Computed values

Q: What does r2SCAN give for Zn substituting for Cd (site 3 of 3) in MgCd5Te6 (P2) (1 in 10)?
A: The energy of substitution is 0.10 eV.

Task: estimate the PBEsol result for In_Mg (site 2 of 4) in Mg4Cd4Se5Te3 (Pm) (1 out of 8).
Answer: energy of substitution 2.07 eV

Q: What does rev-vdW-DF2 give for As_S (site 2 of 3) in Zr2S3Te (C2/m) (1 out of 18) (remark: doubtful: it includes the strain energy of another functional's geometry)?
A: The energy of substitution is 2.18 eV.

Q: What does r2SCAN+rVV10 give for N_O in Fe3AuO (iron gold oxide) (Cmcm) (1 out of 6) (remark: doubtful: it includes the strain energy of another functional's geometry)?
A: The energy of substitution is 2.08 eV.

Q: What does WC give for S_As (site 2 of 3) in Al4PAs3 (P3m1) (1 out of 12) (remark: doubtful: it includes the strain energy of another functional's geometry)?
A: The energy of substitution is 0.14 eV.

Q: What does r2SCAN give for Si_Al (14-fold site) in ScTiNi4Al2 intermetallic (P4/mmm) (1 out of 8)?
A: The energy of substitution is 0.04 eV.

Task: estimate the SevenNet-0 (machine-learned potential) result for Sb_As (site 2 of 2) in Ca8As5S (I-4) (1 out of 10).
Answer: energy of substitution 0.52 eV

Task: estimate the r2SCAN result for Cd_Sc in MgScNiCu intermetallic (F-43m) (1 out of 8).
Answer: energy of substitution 1.12 eV

Q: What does LDA give for Ta substituting for Sc in Heusler ScPd2Sn (Fm-3m) (1 in 8) (remark: doubtful: it includes the strain energy of another functional's geometry)?
A: The energy of substitution is 2.30 eV.

Task: estimate the HSE06 result for Ag_Pd (next to 6 Ca and 3 Sn) in CaPdSn intermetallic (P31m) (1 out of 9).
Answer: energy of substitution 1.29 eV

Task: estimate the PET-OMat-S+D3(BJ) (machine-learned potential) result for Te substituting for S (next to 4 Ag and 2 Y) in CaYAgS3 (C2/m) (1 in 18).
Answer: energy of substitution 1.25 eV

Q: What does PET-MAD-S 1.6 (machine-learned potential) give for Sr_Ba (14-fold site) in Ba2Mg3Si4 (barium magnesium silicide) (P-1) (1 out of 8)?
A: The energy of substitution is 0.14 eV.

Q: What does r2SCAN give for Sn_Pd in Pd6S (palladium sulfide) (P-31c) (1 out of 36)?
A: The energy of substitution is -0.85 eV.

Task: estimate the r2SCAN result for Br_Se (site 1 of 4) in Sc2GeSe4 (R3m) (1 out of 16) (remark: doubtful: it includes the strain energy of another functional's geometry).
Answer: energy of substitution 0.11 eV

Q: What does LDA give for Hg_Cd in Mg3CdO4 (magnesium cadmium oxide) (Cmmm) (1 out of 4)?
A: The energy of substitution is 1.98 eV.

Q: What does r2SCAN give for Au_Ge (6-fold site) in Ge3N4 (germanium nitride) (I4_1/amd) (1 out of 12) (remark: doubtful)?
A: The energy of substitution is 4.78 eV.